DFT results

- Pb3Sn2Se2S3 (C2/m): LDA energy of mixing from Pb3Sn2S5 and Pb3Sn2Se5 in the C2/m structure 6.311 meV/atom